DFT results

Hf2Zr5C3N4 (space group Cm), neutral nitrogen vacancy (VN) (site 4 of 4), 42-atom simulation cell, with respect to the elemental phases by GGA-PBEsol → formation energy E_f 3.12 eV
SrCa3Pd4Ag4 (space group Pmm2) by GGA-PBEsol → computed energy gap 0.00 eV